crystal & symmetry & system & method & remark & result \\
\hline
4H-SiC & P63mc & B on C's site next to P on C's site, 4H polytype, charge +1, spin 1/2, on the quasi-cubic site of C and the quasi-cubic site of C, about C1 symmetry, nucleus: Si with 4 C at 1.88 to 1.90 Å, 4.76 Å from the atom with the most spin & HSE & - & site spin magnetisation (Voronoi-cell integration) 0.014 electrons; s contribution to the site's PAW-sphere spin magnetisation 0.001 electrons; p-orbital spin population in the atom's PAW sphere 0.007 electrons; d-orbital spin population in the atom's PAW sphere 0.003 electrons \\
NiSi & Pnma & phosphorus interstitial defect, another low-energy site, P kicks out an Ni and takes its site, P next to 3 Ni and 4 Si, host Ni displaced off lattice sites, 0.54 Å from the nearest ideal Ni site & PBEsol on rescaled r2SCAN geometries & not checked against measurements; the lowest interstitial has a host atom off its site, which may take a high barrier to reach & energy above the r2SCAN most stable configuration, P neighboured by 5 Ni and 2 Si with one Si atom shifted from its own site to an Ni site and host Ni displaced, ZPE not included 0.00 eV \\
clean C54-TiSi$_2$(001) slab & - & O atom (bonded to C and Si, and to Ti of the surface; one of 2 alike) of intact adsorbed Si(OEt)4, adsorption density 0.64 nm⁻² & r2SCAN+rVV10 & the thin slab distorts; the surface is metastable, as it has a lower form & bonded O–C distance 1.45 Å; bonded O–Si distance 1.90 Å; length of the O-Ti bond to the substrate 2.01 Å; vertical offset Δz from the highest non-H atom of the pre-adsorption surface 2.1 Å \\
amorphous phase of In-Ga-Zn-O with 3:1:1 cation stoichiometry & - & Zn atom (bonded to 3 O; 3.36 Å from the defect) at an O vacancy holding one H (charge -1; as H on metal; the missing O was bonded to 2 In and 2 Zn; nearest metals Zn at 1.7 Å, In at 2.2 Å, Zn at 2.3 Å, In at 2.6 Å and Zn at 3.7 Å) & LAK on r2SCAN geometries & such values missed their lab check; a learned potential made the glass; it may ionize in a larger cell; metals trap two of the electrons, and in HSE06 such forms are almost never as stable as charge +1 & C_Q(⁶⁷Zn) 47.0 MHz \\
α-cristobalite SiO2(101) with 4.9 single silanols per nm² & - & etch step (*NH)3SiF + HF(g) + HF(g) → (*NH)2SiF2 + *NH2 + HF(g) (HF breaking the Si-N back bond, with a second HF as the proton's relay; NH in place of three of the site's O neighbours), 1.63 nm² cell & ωB97M-V//r2SCAN+rVV10 with a CCSD(T) cluster correction & not checked against measurements & reaction energy from the separated reactants to the separated products -0.41 eV; energy of the adsorbed products relative to the separated reactants, before desorption -0.86 eV \\
SiH$_2$I$_2$* → SiHI$_2$* + H* step on Si-terminated NiSi$_2$(111) at a CO precoverage of 7.8 nm⁻² & - & cell cross-section 1.15 nm^2 & harmonic transition-state theory on RPBE//rev-vdW-DF2 & the surface itself rearranges; the layer rearranges into a lower form than its reference; the layer has a lower arrangement that the search missed; counts from the reactant's rearranged layer; the top may be too high, as its layer is in a higher form than the reactant's; the layer is metastable; the reactant is unbound in this method, so this means little & log10 of the forward rate constant in s⁻¹ at 200 °C 1.5; log10 of the forward rate constant in s⁻¹ at 300 °C 3.4; log10 of the forward rate constant in s⁻¹ at 400 °C 4.7 \\
clean Cu(111) & - & C atom (bonded to 3 H and C; 6.6 Å above the adsorbate-free surface's top heavy atom) of intact adsorbed Si(OEt)4, adsorption density 0.67 nm⁻² & RPBE ΔSCF on r2SCAN+rVV10 geometries & not checked against measurements; a charge-transfer final state, so the main line may lie higher & core-level C 1s binding-energy shift (relative to C bonded to 3 H and C in gaseous Si(OEt)4, after adding the adsorbate-free surface's work function) 0.60 eV \\
bare Ru(0001) & - & band of the symmetric Ru-N stretch of N bonded to C and three Ru (mixed with the motion of the slab's own bonds; one mode per cell) at the reacting site after the step NMe2* → NMe* + CH3* (earlier: NMe2 is adsorbed alone), 1.0 nm² cell & GGA-PBEsol & such values missed their lab check in r2SCAN+rVV10; the product may have lower forms & harmonic vibrational frequency 418 cm-1 \\
polar orthorhombic (Pca21) ZrO$_2$ with Al on 3.12% of the cation sites and V on 3.12% of the cation sites & - & stress-free cell, one SQS of composition Zr$_{30}$AlVO$_{64}$, uniform +P to -P reversal, polar ↔ spacer layers & HSE06 on r2SCAN+rVV10 geometries & not checked against measurements & polarization reversal barrier 19.3 meV per formula unit \\
F diffusion along the coincidence interface of Mo(110) with Ti-terminated TiN(111) & - & matched at 14:13 surface cells, rotated by 0.8°, TiN strained by 0.2% and -2.7% & GGA-PBEsol & the same calculation in r2SCAN missed its lab check; an idealized interface & diffusion barrier of interstitial F along [$\bar{1}$11] 1.36 eV; diffusion barrier of interstitial F along [1$\bar{1}$2] 1.36 eV \\
reaction Rh(MeCp)(chd)* → Rh(chd)* + (MeCp)* on Rh(211) precovered with 7.9 NH per nm² & - & 1.78 nm² cell, chd: 1,3-cyclohexadiene & harmonic transition-state theory on RPBE//rev-vdW-DF2 & getting through the layer probably has a higher barrier; may be too fast, as any rise to the separated fragments isn't counted; the reactant is unbound in this method, so this means little & log10 of the forward rate constant in s⁻¹ at 200 °C -12.0; log10 of the forward rate constant in s⁻¹ at 300 °C -8.0; log10 of the forward rate constant in s⁻¹ at 400 °C -5.2 \\
otherwise clean InAs(110) & - & reaction AsH3(g) + Cl* → AsH2* + HCl(g) (exchange with a surface group; the molecule's H atom bonds to the surface group's Cl atom, and the rest of the molecule stays on the surface) at a surface In atom, a neighbouring As bears H, 1.57 nm² cell & ωB97M-V//r2SCAN+rVV10 & not checked against measurements; no saddle was found & transition-state energy relative to the adsorbed state 1.45 eV \\
luzonite-type Ga$_3$AlAs$_4$ & - & ruthenium interstitial defect, atomically ordered alloy & r²SCAN & the spin is unsure; a lower state may be missing & unpaired-spin count for q = +2 0.0; unpaired-spin count for q = +1 1; unpaired-spin count for q = 0 2; Ru local moment for q = +1 (PAW sphere) 0.78 μ_B; Ru local moment for q = 0 (PAW sphere) 1.50 μ_B \\
HfZrO$_4$ & Pc & tungsten incorporated on the hafnium sublattice complexed with aluminum incorporated on the zirconium sublattice, polar orthorhombic phase, Hf and Zr in alternate (001) planes, charge 0, spin 1/2, about C1 symmetry, nucleus: Zr with 7 O at 2.03 to 2.31 Å, 3.45 Å from the atom with the most spin & HSE & hardly checked against measurements for such a metal; the isotropic part is numerically unsure by about 3 MHz; the isotropic part lacks core polarization & smallest-magnitude principal value of the ⁹¹Zr hyperfine tensor -7.91 MHz; ⁹¹Zr principal hyperfine coupling constant of intermediate magnitude -8.65 MHz; largest-magnitude principal value of the ⁹¹Zr hyperfine tensor -9.93 MHz \\
polar orthorhombic (Pca21) HfO2 with Sr on 3.12% of the cation sites and W on 3.12% of the cation sites & - & stress-free, one quasi-random Hf30SrWO64 cell, uniform polarization reversal through the tetragonal structure & HSE06 on r2SCAN+rVV10 geometries & the tetragonal structure is distorted & calculated bandgap energy (at the transition state) 4.35 eV \\
interstitial Ni in amorphous MgSiO$_3$ & - & in charge state 0, mean value across supercells & PBEsol on r2SCAN geometries & not checked against measurements; a learned potential made the glass & migration barrier over 10 Å from the lowest-energy site 1.68 eV \\
Cr at the Cu(111)/3C-SiC(111) coincidence interface with Si-terminated SiC & - & 1 solute per 0.72 nm², 13:9 surface unit cell match, twist angle 13.9°, SiC strain -1.4% and -1.4% & RPBE & not checked against measurements; an idealized interface, with no sites tried inside the SiC & E$_{seg}$ at the most favorable segregation site, relative to a substitutional site in bulk Cu (negative if bound) -0.48 eV \\
Ge4SeS3 & P-1 & I on Se's site, an ordered alloy & r2SCAN+rVV10 with HSE06 band edges & this method missed its lab check & highest stable charge q 1 e; lowest thermodynamically stable charge state -1 e \\
oxygen vacancy near the SiO$_2$/Si(110) interface & - & 5.0 Å into the amorphous SiO2 from interface 1, total charge 0, reaction: Si-Si + a free H atom → Si• + H-Si, or a bridge of H & HSE & one path at one site in one model; not checked against measurements & E$_{IS}$ relative to neutral site + free H atom 0.13 eV; E$_{TS}$ − E(neutral site) − E(free H atom) 1.26 eV; final-state energy referenced to the neutral site and a free hydrogen atom -1.34 eV \\
wurtzite Al$_{0.75}$Sc$_{0.25}$N doped with Si (6.25% of cation sites), charge-compensated by cation vacancies (2.08% of cation sites) & - & ε = +3% (biaxial), (0001) film, Al$_{32}$Sc$_{12}$Si$_3$N$_{48}$ SQS supercell, collective wurtzite-to-wurtzite inversion via the layered-hexagonal geometry & r²SCAN & the same calculation in r2SCAN+rVV10 missed its lab check; real films switch at far lower fields & homogeneous-switching coercive field from the path's steepest slope, forward 15.4 MV/cm; intrinsic switching field from the maximum slope of the energy path, backward 16.0 MV/cm \\
InAl$_3$As$_4$ & P$\bar{4}$3m & rhodium incorporated on the indium sublattice, ordered alloy, under the most favorable growth conditions for the defect, Δμ_Rh = -1.3 eV and Δμ_In = -0.56 eV relative to the elemental phases & r2SCAN with HSE06 band edges & not checked against measurements & formation energy E$_f$ of the defect with charge +2 for a Fermi level at the top of the valence band 1.89 eV; formation energy E$_f$ of the defect with charge +1 for a Fermi level at the top of the valence band 2.09 eV; formation energy E$_f$ of the defect with charge 0 for a Fermi level at the top of the valence band 2.82 eV; formation energy E$_f$ of the defect with charge -1 for a Fermi level at the top of the valence band 3.86 eV; formation energy E$_f$ of the defect with charge -2 for a Fermi level at the top of the valence band 5.96 eV; energy of defect formation with the Fermi level at the gap centre 2.78 eV \\
m-ZrO$_2$ & - & fluorine incorporated on the oxygen sublattice complexed with aluminum incorporated on the zirconium sublattice, charge +1, spin 1/2, on the O site with 3 Zr at a mean 2.09 Å, about C1 symmetry, nucleus: O with 3 Zr at 2.05 to 2.17 Å, 2.74 Å from the atom with the most spin & r2SCAN on HSE06 geometries & a lower, rearranged state exists; in a test radical the isotropic part was over 25% off the all-electron value & ¹⁷O A$_{iso}$ -9.73 MHz; anisotropic part b of the ¹⁷O hyperfine interaction (A∥ = a$_{iso}$ + 2b) -10.1 MHz \\
amorphous phase of In-Ga-Zn-O with 2:3:1 cation stoichiometry & - & O atom (neighbours Ga at 1.91 Å (which has 4 O), Zn at 2.08 Å (4 O), In at 2.25 Å (5 O), In at 2.31 Å (5 O); 2.26 Å from the defect) at an O vacancy (charge +2; the missing O was bonded to 1 In and 2 Ga; nearest metals In at 2.2 Å, Ga at 2.2 Å, Ga at 2.3 Å, In at 3.4 Å and Zn at 3.4 Å) & r2SCAN with a full core hole & such values missed their lab check; a learned potential made the glass & O K-edge NEXAFS onset shift referenced to the same atom without the defect 0.23 eV; centre-of-gravity shift of the O K-edge absorption spectrum with respect to the same atom in the defect-free cell -0.57 eV \\
amorphous phase of In-Ga-Zn-O with 1:2:1 cation stoichiometry & - & O atom (bonded to 1 In, 1 Ga and 1 Zn; 3.09 Å from the defect) at interstitial H (charge -1; as H on metal; nearest metals In at 1.7 Å, Ga at 2.5 Å, Ga at 3.1 Å, Ga at 3.1 Å and In at 3.2 Å) & r²SCAN & such values missed their lab check; a learned potential made the glass; usually not the lowest form at this charge & ¹⁷O quadrupole coupling constant (C_Q) -4.28 MHz; electric field gradient asymmetry parameter 0.87 \\
Co/Si-terminated CoSi(100) with N in a subsurface interstitial position & - & 1.3 nitrogen atoms per nm², in the most stable of the sites lying up to 2.15 Å under the surface & rev-vdW-DF2 & - & N height above the topmost atoms of the clean surface -1.26 Å; d$_{min}$(N–Si) 1.76 Å; d$_{min}$(N–Co) 1.83 Å; N Bader charge -1.74 e \\
amorphous ternary oxide containing indium and zinc in a mole ratio of 1 to 5 & - & O atom (bonded to 2 In and 3 Zn; to 2 In and 2 Zn without the defect; 3.20 Å from the defect) at an O vacancy (charge +2; the missing O was bonded to 2 In and 2 Zn; nearest metals Zn at 2.3 Å, Zn at 2.4 Å, In at 2.4 Å, In at 2.7 Å and Zn at 2.9 Å) & r²SCAN & not checked against measurements; a learned potential made the glass; without the cell's charged background, about 0.2 eV higher per unit of positive charge; with the core hole its sign may differ & ΔE$_B$(O 1s, initial state) with respect to the pristine-film O average 0.14 eV; O 1s binding energy shift without final-state effects, relative to the same atom in the absence of the defect 0.32 eV \\
TaC & Fm$\bar{3}$m & vacancy-mediated tin diffusion, substitutional on the C site, paired with a C vacancy, chemical potentials limited by the elemental phases or spontaneous vacancy formation, competing compounds neglected & PBEsol on r2SCAN geometries & the same calculation in r2SCAN missed its lab check; diffusion in real samples may be far faster & E$_a$ for diffusion, equilibrium c$_v$, Ta-rich 3.08 eV; E$_a$ for diffusion, equilibrium c$_v$, C-rich 3.51 eV \\
short-circuited CoSi$_2$(001)/ZrO$_2$(001)/CoSi$_2$(001) capacitor with a ferroelectric Pca2_1 film and Co-terminated electrodes & - & 8 cation planes thick, fluorite-type CoSi2 strained to fit the film, abrupt single-domain model, polarization counted from cubic fluorite, polarized from bottom to top, with one O moved from the film's outermost layer into the electrode at the top interface, one per 53 Å², neutral cell, planes counted from the interface that the polarization points away from & r2SCAN+rVV10 & not checked against measurements & out-of-plane polar cation–anion displacement δ$_z$ in cation plane 2 0.35 Å; out-of-plane polar cation–anion displacement δ$_z$ in cation plane 3 0.36 Å; out-of-plane polar cation–anion displacement δ$_z$ in cation plane 4 0.36 Å; out-of-plane polar cation–anion displacement δ$_z$ in cation plane 5 0.36 Å; out-of-plane polar cation–anion displacement δ$_z$ in cation plane 6 0.37 Å; out-of-plane polar cation–anion displacement δ$_z$ in cation plane 7 0.39 Å \\
reaction SiCl$_3$* → SiCl$_2$* + Cl* on Ru/Si-terminated CsCl-type RuSi(110) precovered with 14.4 Si per nm² & - & cell cross-section 0.97 nm^2 & r2SCAN+rVV10//rev-vdW-DF2 & the same calculation in rev-vdW-DF2 missed its lab check on clean surfaces' barriers & E$_{TS}$ − E$_{IS}$, with the adsorbed reactant as initial state 0.66 eV \\
the gas-phase ligand exchange ReF6 + AlCl3 → ReClF5 + AlCl2F & - & - & transition-state theory with Eckart tunneling on ωB97M-V//ωB97X-D3(BJ) & not checked against measurements; overstated, as the saddle lies below the reactants; strong spin-orbit coupling is left out & base-10 logarithm of the limiting high-pressure rate constant k$_∞$ in cm³ molecule⁻¹ s⁻¹ at 100 °C -14.1; base-10 logarithm of the limiting high-pressure rate constant k$_∞$ in cm³ molecule⁻¹ s⁻¹ at 200 °C -14.3; base-10 logarithm of the limiting high-pressure rate constant k$_∞$ in cm³ molecule⁻¹ s⁻¹ at 300 °C -14.5; base-10 logarithm of the limiting high-pressure rate constant k$_∞$ in cm³ molecule⁻¹ s⁻¹ at 400 °C -14.6 \\
amorphous Al2O3 on amorphous InGaZnO4 & - & added N atom (bonded to 3 Al at 1.80 to 1.82 Å; 1.8 Å into the amorphous Al2O3 from the interface) at an O vacancy with added N (charge -1; 1.8 Å into the amorphous Al2O3 from the interface) in a stack & HSE06 ΔSCF & atoms' shifts narrowly missed their lab check; one small model of the interface & core-level N 1s binding energy (on a scale that puts the mean O 1s line of the amorphous Al2O3 at 531 eV, calibrated to one measured line of each element) 395.53 eV \\
rutile GeO$_2$ & P4$_2$/mnm & missing germanium atom complexed with silicon incorporated on the germanium sublattice, charge -2, spin 1, about C1 symmetry, nucleus: O with 1 Si at 1.80 Å and 1 Ge at 1.93 Å, 4.16 Å from the atom with the most spin & PBEsol on HSE06 geometries & - & ¹⁷O A$_{iso}$ -14.3 MHz; anisotropic part b of the ¹⁷O hyperfine interaction (A∥ = a$_{iso}$ + 2b) -48.5 MHz; site spin magnetisation (Voronoi-cell integration) 0.638 electrons \\